{"formula": "AgTh2(PO4)3", "sg": "Cc, #9", "xc": "DFT (r2SCAN)", "volume [Å3/atom]": 13.3}
{"formula": "Sc3PtZn3Si2", "sg": "P-62m, #189", "xc": "DFT (r2SCAN)", "volume [Å3/atom]": 16.8}
{"formula": "CsYCuBr6", "sg": "P1, #1", "xc": "r²SCAN+U+rVV10", "volume [Å3/atom]": 33.0}
{"formula": "CsHgF4", "sg": "C2/c", "xc": "DFT (r2SCAN)", "volume [Å3/atom]": 19.9}
{"formula": "Ca2CdN2", "sg": "I4/mmm, #139", "xc": "DFT (r2SCAN)", "volume [Å3/atom]": 17.1}
{"formula": "Fr2KDyCl6", "sg": "Fm-3m, #225", "xc": "r²SCAN+rVV10", "volume [Å3/atom]": 34.2}
{"formula": "K2NaMgF6", "sg": "Fm-3m", "xc": "DFT (r2SCAN)", "volume [Å3/atom]": 14.3}
{"formula": "NaFe2I8", "sg": "C2/m, #12", "xc": "r²SCAN+U+rVV10", "volume [Å3/atom]": 39.4}
{"formula": "Pb2MgPuO6", "sg": "P2_1/c, #14", "xc": "r²SCAN+U", "volume [Å3/atom]": 14.1}
{"formula": "K2Pb3Cl8", "sg": "C2/m, #12", "xc": "r²SCAN+rVV10", "volume [Å3/atom]": 34.1}
{"formula": "Ba3Cu2Zn2As4", "sg": "P-3m1", "xc": "r²SCAN+rVV10", "volume [Å3/atom]": 24.3}
{"formula": "CaLaNi4In2", "sg": "Pmm2, #25", "xc": "DFT (r2SCAN)", "volume [Å3/atom]": 18.7}
{"formula": "Am2MoN4", "sg": "Fddd, #70", "xc": "DFT (r2SCAN)", "volume [Å3/atom]": 15.4}
{"formula": "CePtH5", "sg": "Imm2", "xc": "DFT (r2SCAN)", "volume [Å3/atom]": 10.3}
{"formula": "ScZr2NbZn8", "sg": "R3m, #160", "xc": "DFT (r2SCAN)", "volume [Å3/atom]": 16.1}
{"formula": "ScMn2SiC", "sg": "Cmcm, #63", "xc": "DFT (r2SCAN)", "volume [Å3/atom]": 12.8}